r2SCAN predicts that HfAu2Al (Fm-3m) has a lattice parameter a of 6.572 Å. As measured, HfAu2Al (Fm-3m) has a = 6.55 Å (Cu2AlMn type, from two-phase alloy of this nominal composition, X-ray powder diffraction).